Computed values

Ca2LaFeO6 (R-3), neutral Ca-on-La antisite, 40-atom cell, from the pure elements
functional: PBEsol
remark: not the ground state
defect formation enthalpy ΔHf: 2.71 eV

Sc8As3Te4S (R-3m), neutral antisite As on the Sc sublattice (AsSc) (next to 2 As, 1 S and 3 Te), 32-site supercell
functional: optB88-vdW
D(E) averaged from about 0.4 eV below to about 0.4 eV above EF: 0.465 states/eV per atom

(110) AgY4La surface (P4/mmm), 10.1 Å thick layer
functional: r2SCAN+SOC
surface energy: 0.89 J/m2

Ti3Hf4C2N5 (R3m), Bi at the Hf position (BiHf) (site 2 of 4), doped with 8.33% bismuth
functional: r²SCAN
D(E) averaged from about 0.4 eV below to about 0.4 eV above EF: 0.280 states/eV per atom

ordered Mg0.5Cd0.5Zr3 (Cmmm)
functional: OFR2
D(E) averaged from about 0.4 eV below to about 0.4 eV above EF: 0.979 states/eV per atom
ΔH_mix relative to MgZr3 (I4/mmm) and CdZr3 (I4/mmm): 3.065 meV atom⁻¹

K2Sc2Bi2Se (I4/mmm)
functional: HISS
D(E) averaged from about 0.4 eV below to about 0.4 eV above EF: 0.149 states/eV per atom

(100) ordered In0.2Al0.8P surface (I-4), 8.8 Å thick layer
functional: AM05
theoretical direct band gap: 0.521 eV

AlAu3Pd (C2/m), neutral Pd vacancy (VPd), 30-atom supercell, referenced to the pure elements
functional: PBEsol
defect formation enthalpy ΔHf: 1.48 eV